InGaSe2 in C2/m, sheet, 1 layer; HSE06+D3; avg. NN distance r_NN: 2.513 angstrom; thickness excluding van der Waals radii: 5.257 angstrom; unit cell dimension a: 3.889 angstrom; b lattice parameter: 6.768 angstrom
Zr3Au2In in P4/mmm, (110) surface, 8.7 Å film; r2SCAN; avg. NN distance r_NN: 2.929 angstrom; slab thickness d between the centres of the outermost atoms: 6.931 angstrom; minimum distance between any two atoms: 2.862 angstrom
Y₂C (diyttrium carbide) in P-3m1, (11-20) slab, 3.5 Å film; r2SCAN; avg. NN distance r_NN: 2.257 angstrom; slab thickness d between the centres of the outermost atoms: 1.834 angstrom; minimum distance between any two atoms: 2.257 angstrom
Gd₂SCl₄ (001) in C2/c, 10.3 Å film; PBEsol; avg. NN distance r_NN: 2.634 angstrom; slab thickness d between the centres of the outermost atoms: 13.65 angstrom; minimum distance between any two atoms: 2.451 angstrom